First-principles data

We ran MACE-MPA-0 (machine-learned potential) on LaTiPt2Zn (#119) (remark: without LO-TO splitting) and found that its top optical phonon is 205 cm-1.
When Ir2RhAl8 (#71) is calculated with PET-OMat-S (machine-learned potential) (remark: without LO-TO splitting), the top optical phonon is 381 cm-1.
We ran DFT-PBEsol on Ru2Co2CuAl5 (#123) (remark: without LO-TO splitting) and found that its top optical phonon is 410 cm-1.
We ran DFT-PBEsol on Rh4InSn6 (#121) (remark: without LO-TO splitting) and found that its top optical phonon is 244 cm-1.
We ran DFT-PBEsol on Au5Ag2 (#15) (remark: without LO-TO splitting) and found that its top optical phonon is 160 cm-1.
When AuAgCuIn3 (#12) is calculated with DFT-PBEsol (remark: without LO-TO splitting), the top optical phonon is 201 cm-1.
We ran rVV10 on Mg2VI6 (#12) (remark: without LO-TO splitting) and found that its top optical phonon is 237 cm-1.
We ran DFT-PBEsol on Cs2AuCuSe2 (C2/m) (remark: without LO-TO splitting) and found that its top optical phonon is 314 cm-1.
We ran MACE-MPA-0 (machine-learned potential) on inverse Heusler Mn2FeAl (remark: without LO-TO splitting) and found that its top optical phonon is 304 cm-1.
When LaY4Ag (#123) is calculated with DFT-PBEsol (remark: without LO-TO splitting), the top optical phonon is 131 cm-1.
When CsInBr3 (#2) is calculated with DFT-PBEsol (remark: without LO-TO splitting), the top optical phonon is 224 cm-1.
We ran MACE-MPA-0 (machine-learned potential) on Zr3Pt2PdZn3 (P-62m) (remark: without LO-TO splitting) and found that its top optical phonon is 186 cm-1.